DFT results

formula, space group, method, result
RbAgCoF6, P4/nmm, r2SCAN+U, calculated band-gap energy 0.62 eV
BiIrSe, Pmn21, r²SCAN, magnetization M 0.00 Bohr magnetons per atom